{"formula": "Cu₃P₂", "sg": "P4̄m2", "xc": "HSEsol", "density of states within about 0.2 eV of the Fermi level [states/eV per atom]": 0.293}
{"formula": "BaSrPtZn", "sg": "R3m", "xc": "HSE06 hybrid DFT", "density of states within about 0.2 eV of the Fermi level [states/eV per atom]": 0.515}
{"formula": "Mo₂RuAl", "sg": "Immm", "xc": "HSE06 hybrid DFT", "density of states within about 0.2 eV of the Fermi level [states/eV per atom]": 0.379, "mean Fermi velocity [10⁵ m/s]": 5.740}
{"formula": "Ba₂Ge₃Si", "sg": "P6̄m2", "xc": "r2SCAN+SOC", "density of states within about 0.2 eV of the Fermi level [states/eV per atom]": 0.493}
{"formula": "NaAgAsCl₆", "sg": "C2", "xc": "DFT (PBEsol)", "remark": "doubtful: the average over energy may be far from the value at the Fermi level itself, and can even change the other way", "density of states within about 0.2 eV of the Fermi level [states/eV per atom]": 0.559}
{"formula": "WC-type RuB", "case": "ε_biax = +3.6% in the (112̄0) plane", "xc": "GW (G₀W₀@PBE)", "density of states within about 0.2 eV of the Fermi level [states/eV per atom]": 0.274, "mean Fermi velocity [10⁵ m/s]": 6.700}
{"formula": "NiMoO3", "sg": "R-3", "case": "+2% biaxial strain in the (0001) plane", "xc": "PBEsol+SOC", "density of states within about 0.2 eV of the Fermi level [states/eV per atom]": 0.457, "largest spin moment on one atom [μB]": 1.093, "largest orbital moment on one atom, in size [μB]": 0.110}
{"formula": "NbMo₂", "sg": "Cmcm", "case": "at a pressure of 2 GPa", "xc": "r2SCAN meta-GGA", "density of states within about 0.2 eV of the Fermi level [states/eV per atom]": 0.480}
{"formula": "GaAlNAs", "sg": "R3m", "xc": "MS-B86bl", "density of states within about 0.2 eV of the Fermi level [states/eV per atom]": 0.146}
{"formula": "L21 MnCo₂Al", "case": "ε_biax = -1.2% in the (111) plane", "xc": "AM05", "density of states within about 0.2 eV of the Fermi level [states/eV per atom]": 0.522, "mean Fermi velocity [10⁵ m/s]": 1.574, "spin polarisation near the Fermi level [%]": 84.87, "largest spin moment on one atom [μB]": 2.569, "energy relative to the unstrained cell [meV/atom]": 5.245, "mean in-plane stress, positive in tension [GPa]": -6.184}
{"formula": "GeSiC", "sg": "Imm2", "case": "uniaxial strain ε = +1.5% along [100]", "xc": "DFT (PBEsol)", "density of states within about 0.2 eV of the Fermi level [states/eV per atom]": 0.072, "energy relative to the unstrained cell [meV/atom]": 1.357, "uniaxial stress, positive in tension [GPa]": 2.721}
{"formula": "In₂GaNAs₂", "sg": "P3m1", "xc": "rev-vdW-DF2", "density of states within about 0.2 eV of the Fermi level [states/eV per atom]": 0.116}
{"formula": "CoV", "sg": "Pm3̄m", "xc": "HSE06 hybrid DFT", "density of states within about 0.2 eV of the Fermi level [states/eV per atom]": 0.228, "spin polarisation near the Fermi level [%]": 70.19, "largest spin moment on one atom [μB]": 1.852}
{"formula": "LuRuSn", "sg": "P4/nmm", "xc": "HSE06 hybrid DFT", "density of states within about 0.2 eV of the Fermi level [states/eV per atom]": 0.481}
{"formula": "Cu₅In", "sg": "C2/m", "case": "ε_biax = +1.5% in the (001) plane", "xc": "r2SCAN meta-GGA", "density of states within about 0.2 eV of the Fermi level [states/eV per atom]": 0.302, "energy relative to the unstrained cell [meV/atom]": 4.173, "mean in-plane stress, positive in tension [GPa]": 3.147}
{"formula": "HfZnBi", "sg": "I4/mmm", "xc": "mBEEF", "density of states within about 0.2 eV of the Fermi level [states/eV per atom]": 0.440}